the gas-phase abstraction Cu(P(CH3)3)(acac) + O → Cu(CH3C(O)CHC(CH2)O)(P(CH3)3) + OH (acac: acetylacetonate) was studied in ωB97X-D3(BJ), where its internuclear separation of the reacting C–H bond in the first reactant equals 1.10 Å, its MBO(C–H) for the reacting bond in the first reactant equals 0.96, its Hirshfeld atomic charge on copper in reactant 1 equals 0.29 e and its net atomic charge on the first reactant's reaction-site C from Hirshfeld population analysis equals -0.12 e.